First-principles data

When the (100) surface of Ni2AuZn [I-4m2] (5.6 Å film) is calculated with PBEsol, the work function φ is 4.9 eV.
When a (110)-oriented surface of tetragonal BaAu$_{2}$Si [I4$_{1}$/amd] (5.6 Å thick) is calculated with LDA, the work function φ is 4.0 eV.
We ran PBEsol on a (010)-oriented surface of orthorhombic WRu$_{6}$Al$_{5}$ [Cmmm] (6.3 Å thick) and found that its work function φ is 4.7 eV.
We ran BEEF-vdW on a (110)-oriented surface of cubic TiRuFeAl [F$\bar{4}$3m] (8.4 Å thick) and found that its work function φ is 4.7 eV.
When the (101) surface of Hf3RhCo2 [P4/mmm] (11.9 Å film) is calculated with HSE06, the work function φ is 3.8 eV.
We ran r2SCAN on a (110)-oriented surface of tetragonal TiNb$_{2}$CN$_{2}$ [I4/mmm] (6.5 Å thick) and found that its work function φ is 3.0 eV.
We ran PBEsol on a (10$\bar{1}$0)-oriented surface of trigonal U$_{4}$ReOsAl$_{6}$ [P$\bar{3}$m1] (13.6 Å thick) and found that its work function φ is 3.7 eV.
We ran r2SCAN+SOC on a (10$\bar{1}$0)-oriented surface of rhombohedral ordered Ba$_{0.5}$Ca$_{0.5}$F [R$\bar{3}$m] (7.5 Å thick) and found that its work function φ is 2.5 eV.
When a (110)-oriented surface of cubic Sr$_{2}$InSn [Fm$\bar{3}$m] (8.5 Å thick) is calculated with mBEEF, the work function φ is 3.4 eV.
We ran PBEsol on the (10-10) surface of NbTi2C3 [P-3m1] (10.7 Å film) and found that its work function φ is 4.0 eV.
We ran r2SCAN+D3(BJ)-ATM on a (11$\bar{2}$0)-oriented surface of rhombohedral Mg$_{2}$InN [R$\bar{3}$m] (9.6 Å thick) and found that its work function φ is 3.8 eV.
We ran r2SCAN on a (010)-oriented surface of monoclinic Au$_{5}$Zn$_{2}$Al$_{2}$ [C2/m] (4.4 Å thick) and found that its work function φ is 4.6 eV.
We ran PBEsol on a sheet of RuS and found that its work function φ is 4.7 eV.
When TiB2 (P6/mmm) is measured, the work function is 4.19 eV. We ran HSE06 on a (10$\bar{1}$1)-oriented surface of hexagonal TiB$_{2}$ (6.1 Å thick) and found that its work function φ is 4.5 eV.
When a (100)-oriented surface of orthorhombic LaPt$_{2}$Ge [Pnma] (3.8 Å thick) is calculated with r2SCAN+SOC, the work function φ is 3.6 eV.
We ran HSE06 on a (10$\bar{1}$0)-oriented surface of hexagonal Mg$_{3}$Y$_{3}$RhPd$_{2}$ [P$\bar{6}$2m] (6.3 Å thick) and found that its work function φ is 3.2 eV.